Simulation summary

Within r²SCAN, a (100) slab of SnGe2 (space group I-4m2) (4.2 Å film, hydrogen-capped) is found to have a nucleus-to-nucleus film thickness excluding hydrogen atoms of 2.250 angstrom and a d_min (non-H atoms only) of 2.423 angstrom.